Computed values

HSE06 hybrid DFT gives BaMg<sub>3</sub>GeN<sub>4</sub> (Cm) a calculated direct gap E<sub>g</sub>^dir of 2.72 eV and a calculated band-gap energy (incl. SOC) of 2.72 eV.

r²SCAN+U predicts that FeGeF<sub>6</sub> (P-1) has a shear modulus of 22.9 GPa, a Young's modulus of 55.4 GPa, a Poisson's coefficient ν of 0.21, a calculated density of 4.12 g/cc, an inverse volume compressibility of 27.5 GPa and an elastic anisotropy index Aᵁ of 3.2.

r2SCAN meta-GGA gives Sc<sub>2</sub>Co<sub>2</sub>Sn (Immm) an interband ε<sub>2</sub> at 0.5 eV of 45, an interband ε<sub>2</sub> at 0.75 eV of 38, an interband ε<sub>2</sub> at 1 eV of 29, an interband ε<sub>2</sub> at 1.25 eV of 27, an interband ε<sub>2</sub> at 1.5 eV of 27 and an interband ε<sub>2</sub> at 2 eV of 19.

r2SCAN meta-GGA predicts that Ca<sub>3</sub>Ni<sub>2</sub>In<sub>2</sub> (Pbcm) has a density of electronic states at ε<sub>F</sub> of 0.58 per eV per atom.

r2SCAN meta-GGA predicts that Ca<sub>2</sub>MgPuO<sub>6</sub> (P2<sub>1</sub>/c) has an absolute local spin moment on Pu including SOC of 0.03 Bohr magnetons and a total spin magnetization with SOC of 0.02 μB per formula unit.

r²SCAN+rVV10 predicts that RbLiPu<sub>2</sub>Br<sub>8</sub> (P2/m) has an absolute local spin moment on Pu including SOC of 4.62 Bohr magnetons and a total spin magnetization with SOC of 9.70 μB per formula unit.

r2SCAN meta-GGA gives Y<sub>3</sub>NiIn<sub>5</sub> (P-62m) a real part of the dielectric constant at a wavelength of 633 nm of 1.5 and an Im(ε) at 633 nm of 18.

r2SCAN meta-GGA predicts that LaNiAu (P2<sub>1</sub>/c) has a per-atom electron population of the occupied La(5d) states of 2.3, a barycentre of the filled part of the La 5d band referenced to the Fermi energy of -2.58 eV, a per-atom electron population of the occupied La(4f) states of 0.2, a barycentre of the filled part of the La 4f band referenced to the Fermi energy of -2.02 eV, a per-atom electron population of the occupied Ni(3d) states of 8.9 and a barycentre of the filled part of the Ni 3d band referenced to the Fermi energy of -1.64 eV.

HSE06 hybrid DFT gives C<sub>6</sub>H<sub>2</sub>F<sub>4</sub> (C2/c) a calculated band-gap energy of 4.84 eV.

r2SCAN meta-GGA gives Rb<sub>2</sub>NaNp<sub>3</sub>O<sub>12</sub> (R-3m) a hole effective mass in the ab plane of 5.7 m0 and an effective hole mass along the crystallographic c axis of 19 m0.

r2SCAN meta-GGA predicts that Ba<sub>2</sub>MgGa<sub>3</sub>Al<sub>4</sub> (P-4m2) (remark: metallic, and in good metals electrons carry most of the heat) has a B/G ratio of 1.31, a longitudinal wave speed c<sub>L</sub> of 4.87 km s⁻¹, a shear-wave speed c<sub>s</sub> of 3.00 km s⁻¹, a mean acoustic wave velocity of 3.31 km s⁻¹, a Debye temperature T<sub>D</sub> of 344 K and a theoretical minimum κ<sub>L</sub> of 0.74 W/(m·K).

r2SCAN meta-GGA predicts that Ba2AgIn3Sn4 (P-4m2) has a mean Bader charge on barium atoms of 1.31 e, a mean Bader charge on silver atoms of -0.42 e, a mean Bader charge on indium atoms of -0.09 e and a mean Bader charge on tin atoms of -0.48 e.

r2SCAN meta-GGA gives Ti<sub>4</sub>Rh<sub>5</sub>Zn (P4/mmm) an average interband ε₂ between 800 and 2500 nm of 31.

r2SCAN meta-GGA predicts that CeRhIn (P-62m) has a site-projected magnetic moment of Ce of 0.84 Bohr magnetons.

r²SCAN+U shifted to the HSE06 gap gives La<sub>5</sub>CoRe<sub>3</sub>O<sub>16</sub> (P-1) a long-wavelength refractive index of 2.41, a high-frequency dielectric constant ε<sub>∞</sub> of 5.81, a refractive index n (λ = 589 nm) of 2.65, a long-wavelength refractive-index anisotropy of 0.256, a birefringence Δn at 589 nm of 0.896 and an E<sub>onset</sub> (direct absorption, α = 1/μm) of 1.58 eV.

r2SCAN meta-GGA gives Sc<sub>5</sub>Au<sub>2</sub> (Ibam) a V/N of 21.7 A^3/atom.

r²SCAN+U predicts that RbAlCrF<sub>6</sub> (Imma) has a depth of the other spin channel's band edge below the valence band maximum of 4.78 eV and a spin splitting between the conduction band edges of 1.04 eV.

r2SCAN meta-GGA predicts that Dy<sub>5</sub>Co<sub>2</sub>B<sub>6</sub> (R-3m) has a shear modulus of 77.4 GPa, a Young's modulus of 187 GPa, a Poisson's coefficient ν of 0.21, a calculated density of 8.54 g/cc, an inverse volume compressibility of 103 GPa and an elastic anisotropy index Aᵁ of 0.63.

r2SCAN meta-GGA gives LaPaN<sub>2</sub>Te (I4mm) a m<sub>e</sub>* (DOS) of 1.9 m0, a 300 K effective density of conduction-band states N<sub>C</sub> of 6.6e+19 cm^-3, a spacing of the two lowest CBs of 0.15 eV, a m<sub>h</sub> of 0.50 m0, a valence-band density-of-states effective mass of 2.7 m0 and an effective density of states at the valence band edge at 300 K of 1.1e+20 cm^-3.

r2SCAN meta-GGA gives YScGe<sub>2</sub> (Pmc2<sub>1</sub>) a density of electronic states at ε<sub>F</sub> of 0.43 per eV per atom.

r2SCAN meta-GGA predicts that Sc3Rh5B2 (P4/mbm) has an ω<sub>p</sub> of 3.71 eV, a root-mean-square Fermi velocity of 4.55 ×10⁵ m/s, a product of electrical resistivity ρ and carrier mean free path λ of 17.7 ×10⁻¹⁶ Ω m², a lowest plasma frequency ω<sub>p</sub> of 2.75 eV, a plasma frequency along the direction where it is highest of 5.11 eV and a product of resistivity and electron mean free path along the most favourable axis of 10.2 ×10⁻¹⁶ Ω m².

r²SCAN+U predicts that Mn2(SO4)3 (P21/c) has a depth of the other spin channel's band edge below the valence band maximum of 0.65 eV and a spin splitting between the conduction band edges of 2.30 eV.

r2SCAN meta-GGA predicts that Ca<sub>3</sub>Y<sub>3</sub>ScS<sub>8</sub> (R-3m) has a Ca 3d projected DOS at the Fermi level (states/eV per Ca atom) of 0.24, an Y 4d projected DOS at the Fermi level (states/eV per Y atom) of 0.68, a Sc 3d projected DOS at the Fermi level (states/eV per Sc atom) of 0.53 and a S 3p projected DOS at the Fermi level (states/eV per S atom) of 0.042.

r²SCAN+rVV10 gives C<sub>12</sub>H<sub>32</sub>Er<sub>2</sub>O<sub>22</sub> (P-1) a mean Bader charge on erbium atoms of 2.30 e, a mean Bader charge on hydrogen atoms of 0.42 e, a mean Bader charge on carbon atoms of 0.83 e and a mean Bader charge on oxygen atoms of -1.28 e.